DFT results

A N_O center in baddeleyite-type HfO2 (O site, CN = 3 (Hf), d_avg = 2.08 Å, M = 0 μB (q = +3), 1 μB (q = +2), metastable at q = +3) was studied in HISS (remark: one charge is never the lowest (negative U); a lower electronic state was found; such values missed their lab check), where its lattice relaxation energy in charge state +3, starting from the relaxed structure of charge state +2 equals 1.45 eV, its Huang-Rhys parameter for charge state +3, from the relaxed geometry of charge state +2 equals 39, its 1D effective phonon energy ħΩ, charge +3, +3/+2 CCD equals 33 meV, its lattice relaxation energy in charge state +2, starting from the relaxed structure of charge state +3 equals 1.64 eV, its Huang-Rhys parameter for charge state +2, from the relaxed geometry of charge state +3 equals 41 and its 1D effective phonon energy ħΩ, charge +2, +3/+2 CCD equals 36 meV. A P_O center in low quartz (SiO2) (total spin moment of 1 μB in the +4 charge state and 0 μB in the +3 charge state, with a metastable structure in the +3 charge state) was studied in HSE06 hybrid DFT (remark: it has rearranged away from the named sites; one charge is never the lowest (negative U); a lower electronic state was found; an unsure charge correction; such values missed their lab check), where its lattice relaxation energy in charge state +4, starting from the relaxed structure of charge state +3 equals 1.16 eV, its Huang-Rhys parameter for charge state +4, from the relaxed geometry of charge state +3 equals 25, its 1D effective phonon energy ħΩ, charge +4, +4/+3 CCD equals 37 meV, its lattice relaxation energy in charge state +3, starting from the relaxed structure of charge state +4 equals 1.14 eV, its Huang-Rhys parameter for charge state +3, from the relaxed geometry of charge state +4 equals 27 and its 1D effective phonon energy ħΩ, charge +3, +4/+3 CCD equals 34 meV. Within HSE06 hybrid DFT, a Co_i center in 4H-SiC (space group P6_3mc, hexagonal) (total spin moment of 2 μB in the +1 charge state and 1 μB in the 0 charge state, with a metastable structure in the 0 charge state) (remark: one charge is never the lowest (negative U); a lower electronic state was found; such values missed their lab check) is found to have a lattice relaxation energy in charge state +1, starting from the relaxed structure of charge state 0 of 1.11 eV and a lattice relaxation energy in charge state 0, starting from the relaxed structure of charge state +1 of 0.94 eV. Within HISS, a Fe_i center in beta-Si3N4 (net spin moment: 4 μB for charge +2, 3 μB for charge +1) (remark: such values missed their lab check) is found to have a lattice relaxation energy in charge state +2, starting from the relaxed structure of charge state +1 of 0.64 eV, a Huang-Rhys parameter for charge state +2, from the relaxed geometry of charge state +1 of 7.2, a 1D effective phonon energy ħΩ, charge +2, +2/+1 CCD of 78 meV, a lattice relaxation energy in charge state +1, starting from the relaxed structure of charge state +2 of 0.63 eV, a Huang-Rhys parameter for charge state +1, from the relaxed geometry of charge state +2 of 7.2 and a 1D effective phonon energy ħΩ, charge +1, +2/+1 CCD of 76 meV.